Formula, Symmetry, Case, Functional, Result
RbLiZrF6 (rubidium lithium zirconium fluoride), P312, -, r2SCAN meta-GGA, "lowest zone-centre optic mode frequency (negative when imaginary) 64.46 cm^-1; average high-frequency dielectric constant 1.949; n_avg (long-wavelength limit, mean over directions) 1.396; optical anisotropy Δn (ne − no) -0.019"
Sr-Mg-Ag-Zn compound SrMgAg2Zn2, P-3m1, -, PET-OMAD-S (machine-learned potential), lowest zone-centre optic mode frequency (negative when imaginary) 62.72 cm^-1
ZnGeP2, P-4m2, +3% (001) biaxial strain, DFT (PBEsol), lowest zone-centre optic mode frequency (negative when imaginary) 93.39 cm^-1
Hg2Cd3S4Se, R3m, "+3% biaxial strain in the (0001) plane, other dimensions held", Stillinger-Weber (force field), lowest zone-centre optic mode frequency (negative when imaginary) 38.17 cm^-1
Rb2TeCl4I2, I4/m, -, DFT (PBEsol), "lowest zone-centre optic mode frequency (negative when imaginary) 29.54 cm^-1; average high-frequency dielectric constant 3.924; n_avg (long-wavelength limit, mean over directions) 1.981; optical anisotropy Δn (ne − no) 0.293"
NaLi2O9, Imm2, -, DFT (PBEsol), lowest zone-centre optic mode frequency (negative when imaginary) 95.49 cm^-1
YAlB (yttrium aluminum boride), Cmcm, -, PET-OMat-S (machine-learned potential), lowest zone-centre optic mode frequency (negative when imaginary) 86.13 cm^-1
TiSiO4, I4_1/a, -, r²SCAN+D3(BJ), "lowest zone-centre optic mode frequency (negative when imaginary) 230.6 cm^-1; average high-frequency dielectric constant 5.596; n_avg (long-wavelength limit, mean over directions) 2.365; optical anisotropy Δn (ne − no) -0.036"
La2B, R-3m, -, SevenNet-l3i5 (machine-learned potential), lowest zone-centre optic mode frequency (negative when imaginary) 63.14 cm^-1
FrCsAt2, P4/mmm, -, r2SCAN meta-GGA, "lowest zone-centre optic mode frequency (negative when imaginary) 29.36 cm^-1; average high-frequency dielectric constant 3.448; n_avg (long-wavelength limit, mean over directions) 1.857; optical anisotropy Δn (ne − no) 0.000"
Cd4Hg3S6Se, R3m, 1 GPa, PET-MAD-S 1.6+D3(BJ) (machine-learned potential), lowest zone-centre optic mode frequency (negative when imaginary) 13.18 cm^-1
galena (PbS), Fm-3m, -2% biaxial strain in the (111) plane, DFT-LDA, lowest zone-centre optic mode frequency (negative when imaginary) 78.90 cm^-1